Simulation summary

PBEsol run on nickel disilicide, open [11-2] step on the (111) surface, fluorite structure, unreconstructed, terrace ending in a whole Si-Ni-Si layer, one layer high, from the vicinal (021) surface with terraces 3.8 Å wide, third lowest-energy edge termination in PBEsol at midway chemical potentials, whose least coordinated atom is Si with 4 neighbours, stoichiometric, for the Si atom with 8 neighbours within 2.80 Å finished: outward displacement from the bulk position normal to the vicinal surface = 0.09 angstrom, average bond length change relative to bulk = 0.6 %
HSE06-D3(BJ)//r2SCAN+rVV10 with a ωB97M-V cluster correction run on (100)-(2×1) Si0.5Ge0.5 with one Cl on each dimer atom, etch step (*Ge)(*Si)SiCl2 + HCl(g) → (*Si)SiCl3 + *GeH (HCl breaking the Si-Ge back bond; once the site has reacted with 1 HCl), 1.22 nm² cell (remark: not checked against measurements; includes the strain of a crowded layer; one random arrangement of the alloy; other bonds change too) finished: energy of reaction, separated reactants to product = 0.76 eV
DD-RSH-CAM run on YAl3N4 [Cm], Zr on Al's site, an ordered alloy, on the 2a site with 4 N neighbours at a mean 1.95 Å (remark: this method missed its lab check on levels) finished: zero-phonon energy for hole capture at a centre of charge 0 = 4.01 eV, structural relaxation energy after a defect of charge 0 captures a hole = 0.88 eV, mean energy of the phonons coupled to hole capture by a centre of charge 0 = 66 meV, HR factor S, lower limit (h⁺ capture, charge state 0) = 13.3, classical barrier for nonradiative hole capture in charge state 0 = 2.76 eV, Eem (radiative h⁺ capture, initial charge 0) = 3.13 eV
r2SCAN run on scandium trialuminide [Pm-3m], isolated 1.18 nm thick (111) slab, 5 atomic layers, with 3.5 F atoms/nm² adsorbed in an ordered layer on the top face, 300 K, current along [10-1] (remark: not checked against measurements) finished: G_ball/W = 4.80 G₀/nm, ballistic electrical conductance divided by cross-section area = 0.316 ×10¹⁵ S/m², conductance per unit cross section relative to bulk in the ballistic limit = 0.552, CRTA conductivity divided by the bulk value at identical τ = 0.232, G_bal/G_bal,clean along the same crystal direction = 0.928
ωB97X-D3(BJ) run on gas-phase reaction MoOCl4 + Si(OH)(CH3)(OSiH3)2 → Mo(OSi(CH3)(OSiH3)2)(OH)Cl4, second reactant: a molecular model of a silanol beside a methyl; surface modeled: a low-k organosilicate finished: entropy change of the reaction at 298 K and 1 bar = -201.0 J/(mol K), zero-point vibrational energy contribution to the heat of reaction = 5.4 kJ/mol
RPBE on rescaled PBEsol geometries run on Ni [Fm-3m], solute Cd on the (111) surface, unreconstructed, with the A step (close-packed, with a square microfacet), on the vicinal (557) surface with terraces 12.0 Å wide, one Cd per 7.3 Å of step, relative to Cd in place of a top-layer Ni atom in the terrace's middle (remark: not checked against measurements) finished: site energy for substitution of a step-edge Ni atom = -0.31 eV, site energy E_site of an impurity substituting for an outermost-layer Ni atom at the bottom of the step = 0.36 eV, site energy E_site as an adatom attached to the step edge (bulk reference for the extra host Ni atom) = -0.38 eV, energy of the terrace adatom site, with the extra Ni atom at its bulk chemical potential = 0.03 eV
r2SCAN + spin-orbit coupling run on La4C2Br5 [Immm], r2SCAN structure, axes a < b < c (remark: without dispersion, so weakly bound layers or chains may lie too far apart) finished: specific Sharvin conductance, (001) plane = 0.0118 ×10¹⁵ S/m², specific Sharvin conductance, (100) plane = 0.194 ×10¹⁵ S/m², specific Sharvin conductance, (010) plane = 0.0535 ×10¹⁵ S/m², specific Sharvin conductance, (110) plane = 0.175 ×10¹⁵ S/m², specific Sharvin conductance, (101) plane = 0.190 ×10¹⁵ S/m², specific Sharvin conductance, (011) plane = 0.0489 ×10¹⁵ S/m²
LAK on r2SCAN geometries run on amorphous indium-zinc oxide (1:2 In:Zn), 24 In atoms, defect-free, quenched sample 2 (remark: such values missed their lab check, which had only other elements; a learned potential made the glass) finished: all-site mean magnitude of C_Q (e²qQ/h) for ¹¹⁵In = 176 MHz, ¹¹⁵In QCC C_Q (mean magnitude over the 10 atoms with an oxygen coordination number of 5) = 174 MHz, ¹¹⁵In QCC C_Q (mean magnitude over the 12 atoms with an oxygen coordination number of 6) = 172 MHz
RPBE on rescaled rev-vdW-DF2 geometries run on subsurface interstitial O under the Ru/Si-terminated CsCl-type RuSi(110) surface, 1.4 O atoms/nm², most stable site up to 2.15 Å deep (remark: the same calculation in rev-vdW-DF2 missed its lab check on pure metals) finished: absorption energy E_abs (O from gaseous H2O minus H2, negative values exothermic) = 3.53 eV, energy relative to the O adatom = 3.33 eV
r2SCAN run on amorphous In-Ga-Zn oxide (In:Ga:Zn = 10:1:1), O atom (bonded to 3 In; 3.52 Å from the defect) at an O vacancy holding one H (charge +1; as H on metal; the missing O was bonded to 3 In; nearest metals In at 2.1 Å, In at 2.2 Å, In at 2.3 Å, In at 3.5 Å and In at 3.8 Å) (remark: such values missed their lab check; a learned potential made the glass) finished: NQCC C_Q for ¹⁷O = 5.33 MHz, asymmetry parameter η of the electric field gradient tensor = 0.41
RPBE//rev-vdW-DF2 run on CH3CH* → CH3C* + H* on the Al-terminated Al3Ta(110) surface (remark: not checked against measurements) finished: ΔrE for separately adsorbed species = 0.75 eV
transition-state theory on r2SCAN+rVV10 run on amorphous SiO2 with 4.1 OH per nm², reaction Mo(CO)6 → Mo(CO)5* + CO at a full inhibitor layer of CF3COOH (bound by CF3COOH + OH* → C2O2F3* + H2O; 3.4 per nm²), less one molecule per cell,, 1.45 nm² cell, gas at 10 Pa (remark: not checked against measurements; one patch of a glass that a learned potential made; the slab has a lower form; with estimated vibrations) finished: Arrhenius activation energy referenced to the adsorbed state at 250 °C = 1.42 eV, log10 of the prefactor of the reaction from the adsorbed state in s⁻¹ at 250 °C = 12.3, log10 k_fwd (k_fwd in s⁻¹, adsorbed reactant) at 250 °C = -1.4, log10(k_−1/s⁻¹) for the reverse step at 250 °C = 8.1, Arrhenius activation energy of the gaseous product's desorption step, 250 °C = 0.12 eV, log10 of the pre-exponential of the product desorption step in s⁻¹ at 250 °C = 13.5
transition-state theory on optB88-vdW//r2SCAN+rVV10 run on OH-terminated amorphous HfO2 (6.7 OH nm⁻²), reaction MoO2Cl2 → MoO2Cl* + Cl* at a full inhibitor layer of 3-hexyne (bound by hexyne + H* → C6H11*; 2.5 per nm²), 1.19 nm² cell, gas at 10 Pa (remark: not checked against measurements; from a constrained structure, not a true saddle; one patch of a glass that a learned potential made; the product can fall back, so it assumes a further step that takes 1 s; the true top may be higher; with estimated vibrations) finished: log₁₀ of the net reaction rate per surface site (s⁻¹) at 250 °C, side reactions ignored = -7.7, log₁₀ of the net reaction rate per surface site (s⁻¹) at 400 °C, side reactions ignored = -9.1, log₁₀ of the net reaction rate per surface site (s⁻¹) at 550 °C, side reactions ignored = -9.9
a collision-limit estimate on r2SCAN-D4//PBE0-D3(BJ) run on gas-phase reaction MnCp(CO)2(PH3) → MnCp(CO)(PH3) + CO (remark: not checked against measurements) finished: upper bound on log10(k∞/s⁻¹) at 200 °C = -6.6, upper bound on log10(k∞/s⁻¹) at 300 °C = -2.2, upper bound on log10(k∞/s⁻¹) at 400 °C = 1.0
binary-encounter-Bethe (BEB) theory on Hartree-Fock orbitals with an ωB97M-V threshold run on gaseous ZrOI2, name: diiodooxozirconium (remark: not checked against measurements; Hartree-Fock's electronic state may differ from DFT's) finished: kiz (Maxwellian, Te = 2 eV) = 5.9e-16 m³/s, kiz (Maxwellian, Te = 3 eV) = 4.7e-15 m³/s, kiz (Maxwellian, Te = 5 eV) = 2.8e-14 m³/s, kiz (Maxwellian, Te = 10 eV) = 1.3e-13 m³/s
r2SCAN+rVV10 run on wz-GaN:Mg,Si with 16.7% Mg and 16.7% Si as percentages of all cation sites, (0001) film at +2% biaxial strain, one quasi-random Ga32Mg8Si8N48 cell, single domain finished: clamped-ion piezoelectric constant e33 = -0.63 C/m², internal-strain part of the piezoelectric stress constant e33 = 1.86 C/m², elastic stiffness coefficient C33, clamped-ion contribution = 429 GPa
HSE06 run on N DB with three Ga back bonds near the Si3N4/GaN interfaces on the polar faces, 1.0 Å into the GaN from interface 2, the N face, (000-1), of GaN against Si3N4 (remark: one site in one model; shallow levels aren't counted) finished: charge state with minimum formation energy at the GaN VBM = 0.00 e, lowest-energy charge state with the Fermi level at the GaN CBM = -1 e
PBEsol run on diffusion of the Mo self-interstitial along the (114)[1-10] symmetric tilt grain boundary in C11b MoSi2 (remark: not checked against measurements) finished: point-defect segregation energy from bulk MoSi2 (negative if exothermic) = -5.67 eV
HSE06 on r2SCAN geometries run on elemental silicon [Fd-3m], cleavage fracture on a (111) plane decorated with P_Si substitutional defects, 1.95 P per nm² or 1 per 4 primitive cells of the plane, neutral cell, cut between atomic planes 2.36 Å apart (remark: not checked against measurements; may depend on the slab's thickness; less certain, as the guest may lift the face's reconstruction) finished: E_seg per P atom (bulk → relaxed cleavage surface, negative values weaken cohesion) = -1.50 eV, relative change in relaxed work of separation with respect to the pure crystal = -15.4 %, relaxed work of separation W_sep (both surfaces combined) = 2.59 J/m2
HSE06 run on interstitial O in amorphous InGaZnO4, mean over sites, Fermi level at the conduction band minimum, against ½O2 (remark: a learned potential made the glass; not checked against measurements, and a related check on crystals missed) finished: formation energy at charge 0 = 0.97 eV, formation energy at charge -2 = -1.03 eV
RPBE on rescaled r2SCAN geometries run on tantalum monophosphide [I41md], isolated 1.71 nm thick (001) slab, 12 atomic layers, unlike faces with the top one Ta-terminated (remark: this method missed its lab check on elements' work functions) finished: average work function of the top and bottom surfaces = 4.59 eV
r2SCAN run on amorphous indium-gallium oxide (3:1 In:Ga), O atom (bonded to 4 In at 2.15 to 2.38 Å), defect-free, quenched sample 1 (remark: such values missed their lab check; a learned potential made the glass) finished: NQCC C_Q for ¹⁷O = 1.82 MHz, asymmetry parameter η of the electric field gradient tensor = 0.57
r2SCAN+rVV10 run on SiH4 on β-Si3N4(0001) terminated by 6.0 Si-H plus 6.0 NH per nm², coverage 0.67 per nm², intact (remark: not checked against measurements) finished: adsorption energy, defined as E(adsorbate/surface) − E(surface) − E(free adsorbate) = -0.22 eV
LDA on r2SCAN+rVV10 geometries run on wurtzite Al0.67Sc0.33N(0001) capacitor with Hf(0001) electrodes under short-circuit boundary conditions, 8 cation planes thick, ordered alloy with zigzag chains of the rarer cation, hcp Hf strained to fit the film, single domain (remark: the same calculation in HSE06 missed its lab check; an interface reacted; a band edge is near the Fermi level in r2SCAN+rVV10, so carriers may spill into the film) finished: electron barrier height for polarization directed away from the interface = -0.05 eV, n-type SBH (polarization into the interface) = 0.62 eV, φBp at the interface where P points from the electrode into the film = 2.70 eV, hole barrier height for polarization directed toward the interface = 2.04 eV
HSE06-D3(BJ)//r2SCAN+rVV10 run on model native oxide of Cu: Cu2O(100), bridging OH coverage 5.6 per nm², (1,3-cyclohexadiene)(p-cymene)ruthenium adsorbed, 1.43 nm² cell (remark: not checked against measurements; crowded by its periodic images) finished: E_ads of the molecule (negative = bound) = -1.43 eV
r2SCAN ΔSCF on r2SCAN+rVV10 geometries run on CoSi2(111) without adsorbates, its outer trilayer consisting of one Co plane between two Si planes, C atom (bonded to 2 H, C and S) of intact adsorbed BuSH, coverage 0.91 per nm² (remark: its lab check passed, but had no case like this) finished: C 1s binding energy (referenced to the Fermi level, calibrated to one measured line) = 284.71 eV
LAK on r2SCAN geometries run on amorphous gallium-zinc oxide (5:1 Ga:Zn), Ga atom (bonded to 4 O; 3.52 Å from the defect) at an O vacancy holding one H (charge +1; as H on metal; the missing O was bonded to 3 Ga; nearest metals Ga at 1.7 Å, Ga at 1.8 Å, Ga at 2.2 Å, Ga at 3.5 Å and Ga at 3.5 Å) (remark: such values missed their lab check; a learned potential made the glass) finished: ⁷¹Ga NMR quadrupolar coupling parameter C_Q = -24.6 MHz
a collision-limit estimate on CCSD(T)//PBE0-D3(BJ) run on gas-phase reaction LaCl3(NHMe2) → LaCl3 + HNMe2 (remark: not checked against measurements) finished: upper bound on log10(k∞/s⁻¹) at 200 °C = 2.8, upper bound on log10(k∞/s⁻¹) at 300 °C = 5.6, upper bound on log10(k∞/s⁻¹) at 400 °C = 7.5
HSE06 (relaxed in HSE06) + transition-state theory with r2SCAN prefactors run on amorphous indium gallium zinc oxide (In:Ga:Zn = 2:1:3 in atomic ratio) with interstitial hydrogen, mean over samples (remark: a learned potential made the glass; the activation energy is too high, to judge by measurements) finished: diffusion activation energy of the defect (charge state +1, 100–400 °C) = 1.30 eV
r2SCAN ΔSCF on r2SCAN+rVV10 geometries run on bare TiN (100) substrate, Hf atom (in Cl2Hf; bonded to 2 Cl, and to N of the surface) of the adsorbed product of the step HfCl3* → HfCl2* + Cl* (earlier: HfCl4 dissociates at its bond to Cl), coverage 0.86 per nm² (remark: its lab check passed, but had no case like this; its calibration, in a metal, may not carry over; the product may have lower forms; less sure for a transition metal in a compound) finished: Hf 4f7/2 binding energy (referenced to the Fermi level, calibrated to one measured line) = 15.14 eV
ωB97M-V//ωB97X-D3(BJ) run on electron-induced dipolar dissociation of gaseous CoF4 into F⁻ and CoF3⁺ (remark: not checked against measurements; a ground state's spin is unsure) finished: thermodynamic threshold (T = 0 K) = 11.51 eV
DD-PBE0 run on one added water molecule (whole or as two hydroxyls) in amorphous In-Zn oxide (In:Zn = 1:3), at a site beside a void where it rests at charge 0 as two hydroxyls, with O bonded to Zn at 1.95 Å, Zn at 2.09 Å, Zn at 2.13 Å, and O bonded to Zn at 2.01 Å, In at 2.19 Å, Zn at 2.46 Å (remark: a learned potential made the glass; not checked against measurements, and a related check on crystals missed; one site in one model; includes a lasting rearrangement of the glass) finished: energy of the dissociated state (two OH groups) relative to the molecular state = -0.71 eV